* clean copper (111) surface, reaction Ru(tmm)(CO)3 → Ru(tmm)(CO)2* + CO* (Ru(tmm)(CO)3 = tricarbonyl(trimethylenemethane)ruthenium) at a full inhibitor layer of ethanethiol (bound by EtSH → C2H5S* + ½ H2; 6.1 per nm²), less one molecule per cell,, 1.48 nm² cell, gas at 10 Pa: transition-state theory on rev-vdW-DF2//r2SCAN+rVV10 (remark: not checked against measurements; a surface atom is drawn up, over an unknown barrier; from a constrained structure, not a true saddle; with estimated vibrations) log10 of the rate constant of the reaction from the adsorbed state in s⁻¹ (250 °C) -0.8
* Si, C(i)-H(i) pair, net spin 1 μB at charge 0 and 0 μB at charge -1: DD-r2SCAN + one-dimensional multiphonon theory with HSE06 coupling (remark: such values missed their lab check badly, and real capture can be far faster) direct multiphonon capture cross-section at 300 K (electron capture at charge 0) 2.1e-14 cm²
* Si3N4 (P63/m), β-Si3N4-type structure, in biaxial tension in (11-20), equal strains in the plane, free along its normal: DFT-r2SCAN (remark: not checked against measurements; in r2SCAN an instability sets in before the peak; the crystal gives way abruptly) ideal biaxial strength (first peak of the true stress) 53.4 GPa, engineering biaxial strain at the peak stress 20.5 %
* hydroxylated wurtzite ZnO(0001) (5.6 bridging OH/nm²), surface Zn atom (bonded to 3 O, and to N of the adsorbate; 0.7 Å below the adsorbate-free surface's top heavy atom) beside the adsorbed product of the step O-H* + Zr(NMe2)4 → O-Zr(NMe2)3* + HNMe2, coverage 0.92 per nm²: r2SCAN on r2SCAN+rVV10 geometries (remark: the slab has an unscreened polarization field; the product may have lower forms) Bader charge of Zn (ground state) 1.33 e, Bader charge of Zn (with the core hole, counting its charge) 1.87 e